Crystal & Space group & Method & Polycrystalline shear modulus in the Voigt-Reuss-Hill approximation [GPa] & Modulus of elasticity (Hill average) [GPa] & Poisson's ratio (Voigt–Reuss–Hill average) & Longitudinal acoustic velocity (polycrystalline average) [km/s] & vt (polycrystal) [km/s] & ΘD (elastic) [K] \\
\hline
AuAgS4 & P2/c & PET-OMAD-S (machine-learned potential) & 19.47 & 50.68 & 0.301 & 3.344 & 1.784 & 220.1 \\